First-principles data

According to hybrid DFT (HSE06), Cr4SeS7 [Cm] (remark: doubtful: a missing or small moment may come from starting with too little spin, or none) has a computed Eg of 0.73 eV. At the DFT (PBEsol) level, PtPdPb4 [P4/mmm] shows a frequency of the lowest Γ-point optical mode (negative values denote imaginary frequencies) of 39.92 cm⁻¹. At the v2-sregTM level, Cs4BeAs2 [R-3m] shows an average electron effective mass of 0.34 m₀. According to DFT-LDA, HfNb2Se5Te [Cm] has an average DOS within approximately ±0.2 eV of the Fermi level of 0.585 states/eV per atom. According to AM05, BaCdF4 [Cmc2_1] (remark: doubtful: it includes the strain energy of another functional's geometry) has an enthalpy of formation of -2.96 eV/atom. At the DFT (PBEsol) level, CaMg3H4As4 [P2] (remark: doubtful) shows an average electronic part of the relative permittivity of 8.201 and a directionally averaged long-wavelength refractive index of 2.864. At the PET-OMat-S (machine-learned potential) level, Y2CuTe [R3m] shows a C44 of 40.33 GPa, a ν_VRH of 0.315, a longitudinal sound speed in the polycrystalline material of 3.994 km/s, a polycrystalline shear wave velocity of 2.076 km/s and a Debye temperature from elastic constants of 231.1 K. At the DFT-LDA level, Ba3Pd3Zn3Ga2Si [Cm] (remark: doubtful: it includes the strain energy of another functional's geometry) shows a mixing energy relative to BaPdZnGa and BaPdZnSi in the R3m structure of 3.218 meV/atom. At the hybrid DFT (HSE06) level, Li2HgBr4 [I-42m] (external pressure of 1 GPa) shows a computed Eg of 3.36 eV. At the DFT (PBEsol) level, 2H-AgAlO2 (+2% [0001] uniaxial strain) shows a static dielectric constant κ of 10.9. According to DFT (r2SCAN), Co3Ni [Pm-3m] (external pressure of 4.5 GPa) has an average DOS within approximately ±0.2 eV of the Fermi level of 0.757 states/eV per atom, a mean magnitude of the group velocity on the Fermi surface of 3.757 10⁵ m/s, a spin polarization P close to the Fermi level of -67.86 % and a largest single-site spin moment (m_max) of 1.952 μ_B. At the DFT-LDA level, Mg6LaTi [P4/mmm] (remark: not the ground state) shows an average DOS within approximately ±0.2 eV of the Fermi level of 0.701 states/eV per atom and a largest single-site spin moment (m_max) of 0.000 μ_B.